Simulation summary

| formula | space group | case | functional | atomic volume [Å^3/atom] |
|---|---|---|---|---|
| FePtSi2 | Pmc2_1 | - | GGA-PBEsol | 12.9 |
| Cu2Sn2O5 | P1 | - | r2SCAN+rVV10 | 11.9 |
| Ca3Zr2O4 | P-3m1 | - | r²SCAN | 14.4 |
| CrMn2Pd | I-4m2 | - | r²SCAN | 14.8 |
| TiVO4(NO3) | P2_1/m | - | r2SCAN+rVV10 | 12.8 |
| In4C | Pmma | - | r²SCAN | 23.4 |
| Pd3InAs3 | Pca2_1 | - | r2SCAN+rVV10 | 17.9 |
| AgBi2SbO6 | Pm | - | r2SCAN+rVV10 | 14.4 |
| ordered Sn0.25Si0.75 | P2/m | - | r²SCAN | 23.6 |
| SrSc2O2 | I4/mmm | - | r²SCAN | 20.4 |
| Ba3Sc2P4 | Pnna | - | r²SCAN | 30.8 |
| BePtSe3 | Pnma | - | r2SCAN+rVV10 | 19.4 |
| BaCa2P2 | P-3m1 | - | r2SCAN+rVV10 | 30.5 |
| Ge3TaSb23Se43 | P3 | without spin polarization | r2SCAN+rVV10 | 40.6 |
| TiNb2O5 | P-1 | - | r2SCAN+U | 11.9 |
| In2GeO2 | P2_1 | - | r²SCAN | 20.7 |